Simulation summary

SCAN+rVV10 predicts that lithium barium indium chloride (LiBaInCl6) (space group P312) has a calculated widest gap in the density of states around E_F of 4.301 eV and a calculated highest occupied to lowest unoccupied eigenvalue gap of 4.301 eV.

PBEsol+DMFT predicts that an iridium dopant on a cobalt site in full-Heusler FeCo2Ge (site fraction 1/16) has a maximum PM-phase persistent d-shell moment of 2.588 μB and a maximum instantaneous local moment of a d shell of 2.773 μB.

r2SCAN predicts that a niobium dopant on a hafnium site (site 1 of 2) in hafnium zirconium carbide (Hf4Zr2C5) (space group R-3m) (site fraction 1/12) has a density of states within about 0.4 eV of the Fermi energy of 0.378 states/eV per atom.

HSE06 predicts that yttrium titanium germanide (YTiGe) (space group I4/mmm) has a density of states within about 0.2 eV of the Fermi energy of 0.314 states/eV per atom, a spin polarisation of the electronic states near the Fermi level of 58.07 % and a largest single-site spin moment (m_max) of 1.165 μB.

optB88-vdW gives TiNb2SiGe5 (space group C2) a density of states within about 0.4 eV of the Fermi energy of 0.325 states/eV per atom.

MACE-MPA-0 (machine-learned potential) predicts that InBiTe2 (space group Cm) has an incompressibility of 26 GPa.

r2SCAN predicts that the (010) face of Ti2N2O (space group Cmc2_1) (9.0 Å thick) has an IP of 4.94 eV.

MACE-MPA-0 (machine-learned potential) predicts that rubidium zinc phosphide (RbZnP) (space group P-6m2) has a formation energy from the elements of -0.43 eV atom⁻¹.